Calculated properties

thermally activated ALD of PtSi using Pt(PF3)4/SiH2Cl2 cycles on PtSi(011) terminated by silicon (cell edges b < a < c), doses: 10 Pa for 2 s then 100 Pa for 10 s, with 5 s purges / a mean-field microkinetic model on optB88-vdW//rev-vdW-DF2 (worse than guessing on published processes) (remark: this model missed its lab check; growth from the precursor alone may be false; saturation is unsure, as dense layers rebuild the surface; self-limited growth, off the film's composition; not yet steady; growth that counts as self-limited may still rise with the dose) / net Pt growth per cycle (400 °C) 22 atoms/nm²